Calculated properties

CsBaI3 (Cmcm)
functional: MACE-MPA-0 (machine-learned potential)
shear modulus (Hill average): 4.63 GPa
Young's modulus (Hill average): 12.21 GPa
Poisson's ratio (Hill average): 0.318
longitudinal speed of sound in a polycrystal: 2.101 km/s
transverse speed of sound in a polycrystal: 1.085 km/s
elastic Debye temperature: 95.13 K

Cu2In (No. 139)
functional: DFT-PBEsol
density of states within about 0.2 eV of the Fermi level: 0.232 states/eV per atom
mean Fermi velocity: 11.80 10⁵ m/s
energy relative to the P63/mmc structure: -34.31 meV/atom

C2H8AtN (No. 12)
functional: r2SCAN+D4
static dielectric constant: 4.5

LaNiNb2O7Cl (No. 123)
functional: PET-OMat-S (machine-learned potential)
shear modulus (Hill average): 48.55 GPa
Young's modulus (Hill average): 130.2 GPa
elastic constant C11: 237.7 GPa
elastic constant C12: 34.65 GPa
elastic constant C13: 112.7 GPa
elastic constant C33: 266.4 GPa

MnNiGe (P63/mmc)
functional: DFT-r2SCAN
remark: doubtful
formation energy: -0.30 eV/atom

NbMn8Co3 (No. 156)
functional: HSE12s
remark: doubtful: the cell isn't fully relaxed
net magnetic moment: 3.22 μB/atom

ordered Na0.5Li0.5PbCl3 (No. 146), lattice fixed to that of NaLiSn2Cl6
functional: MACE-MPA-0 (machine-learned potential)
bulk modulus: 16 GPa

ordered Cd0.125Mg0.875S0.625Se0.375 (No. 156)
functional: DFT-r2SCAN
volume: 24.3 Å³/atom